Calculated properties

1. amorphous InGaZnO4, O atom (bonded to 1 In and 2 Ga; 3.06 Å from the defect) at an O vacancy (charge 0; the missing O was bonded to 3 In and 1 Ga; nearest metals In at 1.8 Å, In at 2.0 Å, In at 2.2 Å, Ga at 2.4 Å and Ga at 3.3 Å): LAK on r2SCAN geometries (remark: such values missed their lab check; a learned potential made the glass) quadrupole coupling C_Q of ¹⁷O 4.88 MHz